{"formula": "RhPt4", "sg": "R-3m", "case": "(10-11) surface, 7.1 Å film", "xc": "LDA", "electronic density of states near the Fermi level (within about 0.2 eV) [states/eV per atom]": 1.788}
{"formula": "Pt2 S3 Se5 Sn2", "sg": "P3m1", "case": "Ga_Pt center (next to 6 Se), substitution level 1/6", "xc": "mTASK", "electronic density of states near the Fermi level (within about 0.4 eV) [states/eV per atom]": 0.152}
{"formula": "AcOH", "sg": "R-3m", "case": "(10-10) surface, 6.0 Å film", "xc": "HISS", "calculated minimum direct band gap [eV]": 2.772}
{"formula": "Al2 Ti1 W5", "sg": "P-4m2", "xc": "HSE12s", "electronic density of states near the Fermi level (within about 0.4 eV) [states/eV per atom]": 0.394}
{"formula": "In3Bi3TeSe5", "sg": "Cm", "xc": "B3PW91", "remark": "doubtful: it includes the strain energy of another functional's geometry", "alloy formation enthalpy from the R3m parent compounds InBiTe2 and InBiSe2 [meV atom⁻¹]": 7.378}
{"formula": "As1 Cd1 Pb1 Sb1", "sg": "I212121", "xc": "PET-MAD-S 1.6 (machine-learned potential)", "bulk modulus [GPa]": 42}
{"formula": "Ga6 In1 Sb7", "sg": "P1", "case": "In_Ga^× center (site 1 of 6), 28 atoms per supercell", "xc": "r²SCANh", "calculated max. energy gap near E_F [eV]": 0.842, "calculated E_LUMO − E_HOMO [eV]": 0.842}
{"formula": "Co3 Hf2 Si4", "sg": "P21/c", "case": "(001) surface, t_film = 9.6 Å", "xc": "r²SCAN-L", "electronic density of states near the Fermi level (within about 0.2 eV) [states/eV per atom]": 0.643}